Calculations on a free-standing 1.22 nm thick (100) film of AlPt [P2_13, #198] (10 atomic layers, both faces Al/Pt-terminated and cut 0.92 Å above the next Al/Pt layer, with 4.2 Cl atoms/nm² adsorbed in an ordered layer on the top face) with PBEsol + non-self-consistent spin-orbit coupling on rescaled r²SCAN geometries yield a N(E_F) per atom of the conductor of 0.238 states/(eV atom). With r²SCAN, we obtain for a free-standing 0.95 nm diameter [2-1-10] nanowire of IrAl3 [P6_3/mmc, #194] (20 atoms per repeat, as Al15Ir5, in a competing spin state with moments of up to 0.08 μB that sum to 0.15 μB) an energy difference E − E_NM per 20-atom cell of -0.001 eV. Calculations on cyclo[CH2CH2CH2CH2CH2CH2CH2CH] adsorbed on Ir(100) with rev-vdW-DF2 yield a net atoms-in-molecules (AIM) charge of the adsorbate of 0.05 e, an adsorption-induced work function change at a coverage of one adsorbate per 1.19 nm² of -0.92 eV and a top harmonic vibrational frequency of the adsorbed species of 2968 1/cm. Calculations on the Ge-Ge bond oxidation of GeH(GeH3)2-GeH3 (germanium cluster model) by peracetic acid with HF in aqueous solution (3 further explicit waters, etchant at 1 mol/L, its parts already together, one-step oxidation) with ωB97M-V/C-PCM//B3LYP-D4 (remark: this method missed its lab check; the change with temperature is unreliable; B3LYP-D4 and ωB97M-V disagree, so the saddle may be misplaced; probably too high, as this functional overestimates saddles with a long O-O bond; ωB97M-V's barriers for Ge and SiGe are far above those from measured etch rates) yield a log₁₀(k_TST/s⁻¹) per bond (80 °C, [preassociated etchant] = 1 M) of -12.0. With r²SCAN on HSE06 geometries, we obtain for Sc_Hf-Zr_Hf in HfO2 [Pca2_1, #29] (charge 0, spin 1/2, about C1 symmetry, nucleus: Hf with 7 O at 2.03 to 2.24 Å, 2.24 Å from the atom with the most spin) (remark: the electron may be partly the host's own; the isotropic part lacks core polarization) an isotropic hyperfine coupling constant of ¹⁷⁷Hf of -15.0 MHz and a ¹⁷⁷Hf anisotropic hyperfine parameter b (A∥ = a + 2b) of 0.25 MHz. Calculations on Cl on O's site next to Si on Al's site in alpha-Al2O3 [R-3c] (charge +1, spin 1/2, about C1 symmetry, nucleus: Cl with 3 Al at 2.12 to 2.23 Å and 1 Si at 2.38 Å, part of the defect, 2.38 Å from the atom with the most spin) with HSE (remark: this charge is never the stable one; the sign means little, as η is near 1) yield a ³⁵Cl quadrupole coupling constant of 14.1 MHz and a η_EFG of 0.94. With r²SCAN+rVV10//rev-vdW-DF2, we obtain for the reaction TiI4(g) + 1/2 H2(g) + NH3(g) → TiN(s) + 4 HI(g) (remark: this method missed its lab check, putting depositions too far uphill) a ZPE-uncorrected reaction energy (electronic energies only) of 1.69 eV, a reaction free energy at 200 °C with each gas at 1 bar of 0.46 eV, a reaction free energy at 300 °C with each gas at 1 bar of 0.29 eV and a reaction free energy at 400 °C with each gas at 1 bar of 0.12 eV. With r²SCAN with HSE06 band edges + a polaron self-interaction correction, we obtain for the point defect Na_Al in luzonite-type Ga0.75Al0.25As (an ordered alloy) (remark: may be too deep) a trap level E_t − E_v (-/2-) of 0.83 eV and a trap depth E_c − E_t (-/2-) of 0.84 eV. With HSE, we obtain for Bi on Si's site next to interstitial Si in diamond cubic Si [Fd-3m] (charge 0, spin 1/2, about Cs symmetry, nucleus: Si with 4 Si at 2.29 to 2.45 Å and 1 Bi at 3.06 Å, part of the defect, 3.06 Å from the atom with the most spin) (remark: the isotropic part lacks core polarization) an isotropic hyperfine constant a(²⁹Si) of -11.5 MHz and an axial spin-dipolar term b of the ²⁹Si A-tensor (A∥ = a_iso + 2b) of -7.51 MHz. With PBEsol on HSE06 geometries, we obtain for the point defect Ti_Ga in cubic GaAs (charge 0, spin 1/2, about D2d symmetry, nucleus: Ti with 4 As at 2.51 to 2.52 Å, part of the defect and with the most spin) (remark: transition-metal guests' couplings missed their lab check; a mean over unlike nuclei or directions; another electronic state than HSE06's; the orbital term is left out, and may be large) an A_dip(⁴⁷Ti) (A∥ = A_iso + 2A_dip) of -1.90 MHz. With HSE06 on r²SCAN geometries, we obtain for GaAlAs2:S (P-4m2, [S] = 6.8×10²⁰ cm⁻³, 3.12% of As sites) (ordered alloy, periodic array of neutral dopants, at the undoped r2SCAN lattice, no spin-orbit coupling) (remark: this method missed its lab check) an optical band gap widening of the undoped host with the same number of electrons in the rigid-band model of 0.358 eV, an optical effective mass m*_opt from rigidly filling the undoped host's conduction band with as many electrons of 0.325 m₀ and an unscreened plasma energy of the undoped host in the rigid-band approximation at the same electron concentration of 1.70 eV. Calculations on W(110)-(2×1)-O (0.5 ML, threefold hollow sites) after adsorption of 14.2 F atoms/nm² (1.13 nm² cell) with r²SCAN+rVV10 (remark: a rebuilt layer, which a real surface needn't reach) yield a mean Bader charge before modification of surface W bonded to 1 F of the added atoms of 0.54 e, a post-modification mean Bader charge of surface W bound to 1 added F of 0.81 e, a bond distance before modification, averaged over the intact back bonds to the O and W neighbors of surface W that goes on to bind 1 added F of 2.585 Å and a post-modification mean length of intact back-bonds to O and W at surface W sites with 1 added F of 2.574 Å. With HSE, we obtain for the point defect Pt_Al in wurtzite AlN (charge +1, spin 1, about C3v symmetry, nucleus: Al with 4 N at 1.88 to 1.94 Å, 3.22 Å from the atom with the most spin, mean of 3 alike) (remark: the isotropic part lacks core polarization) a ²⁷Al isotropic hyperfine coupling constant of 4.00 MHz and a ²⁷Al dipolar hyperfine coupling b (A_∥ = a_iso + 2b) of 0.55 MHz. With DD-PBE0 on HSE06 geometries, we obtain for Ag_Zn-Sn_Zn in wurtzite ZnO (charge +2, spin 1/2, about C1 symmetry, nucleus: Ag with 4 O at 2.03 to 2.51 Å, part of the defect and with the most spin) (remark: transition-metal guests' couplings missed their lab check; the orbital term is left out, and may be large) an a_iso(¹⁰⁷Ag) of 76.5 MHz and a ¹⁰⁷Ag dipolar hyperfine coupling T (A_∥ = a_iso + 2T) of 27.2 MHz. Calculations on Ag_Zn-V_S in cubic ZnS (charge +1, atom: Ag with 3 S at 2.42 Å, part of the defect) with r²SCAN ΔSCF (remark: such values missed their lab check, which had only other elements) yield an Ag 3d core-level shift with respect to Ag_Zn in the -1 charge state of 1.31 eV, an initial-state contribution to the Ag 3d core-level shift relative to substitutional Ag on the Zn site in charge state -1 of 1.19 eV and an Ag 3d XPS shift due to final-state effects (referenced to silver substituting for zinc in the -1 charge state) of 0.12 eV. Calculations on an O vacancy near the SiO2/strained-Si0.5Ge0.5(001) interface, strain set by Si (2.0 Å into the amorphous SiO2 from interface 1, total charge 0, reaction: Si-Si + HF → Si-F + H-Si) with r²SCAN (remark: one path at one site in one model; an end point may not be fully relaxed; more than one step, with one saddle converged; the path dips below its end; the products have a lower arrangement; only H's modes are counted; not checked against measurements) yield a forward-barrier shift from zero-point motion with hydrogen of -0.159 eV, a zero-point correction to the forward migration or reaction barrier for ²H of -0.112 eV, a ΔZPE‡_rev (H) of -0.124 eV, a change in reverse barrier height due to zero-point energy, D case of -0.088 eV, a zero-point energy contribution to ΔE of reaction, with hydrogen of -0.035 eV and a difference in zero-point energy between products and reactants, with deuterium of -0.025 eV.